DFT results

Q: What does r2SCAN+rVV10 give for PbTh$_3$Si$_4$O$_{16}$ (C222)?
A: The magnetization M is 0.00 μ_B/atom.

Q: What does r²SCAN give for BeSi$_2$O$_5$ (Ccc2)?
A: The magnetization M is 0.00 μ_B/atom.

Task: estimate the r²SCAN result for CaCeBi$_2$O$_6$ (C2/m).
Answer: magnetization M 0.00 μ_B/atom

Q: What does r²SCAN give for Y$_2$Co$_2$I (Cmmm)?
A: The magnetization M is 0.00 μ_B/atom.

Q: What does r²SCAN give for Ti$_5$Nb$_5$Ge$_6$ (Amm2)?
A: The magnetization M is 0.00 μ_B/atom.

Q: What does r2SCAN+rVV10 give for Ta2CdC (P63/mmc)?
A: The magnetization M is 0.00 μ_B/atom.

Q: What does r²SCAN give for Hf2PON (P3m1)?
A: The magnetization M is 0.00 μ_B/atom.

Task: estimate the r²SCAN result for ZrNiAl-type GdPdAl.
Answer: magnetization M 2.46 μ_B/atom

Task: estimate the r2SCAN+rVV10 result for HfGeS4 (C2/m).
Answer: magnetization M 0.00 μ_B/atom

Task: estimate the PBE result for LaYRu$_4$ (P-3m1).
Answer: magnetization M 0.00 μ_B/atom

Q: What does r2SCAN+rVV10 give for cubic Cs$_2$AgSbBr$_6$?
A: The magnetization M is 0.00 μ_B/atom.

Q: What does PBE give for ThNi$_2$ (I4/mmm)?
A: The magnetization M is 0.00 μ_B/atom.

Task: estimate the r²SCAN result for TiNbPd$_8$ (R-3m).
Answer: magnetization M 0.00 μ_B/atom

Q: What does r²SCAN give for Pd$_6$B (P2/c)?
A: The magnetization M is 0.00 μ_B/atom.

Task: estimate the r²SCAN result for K$_3$MgH$_5$ (P4/mmm).
Answer: magnetization M 0.00 μ_B/atom

Task: estimate the r²SCAN result for LaCuP (P6$_3$/mmc).
Answer: magnetization M 0.00 μ_B/atom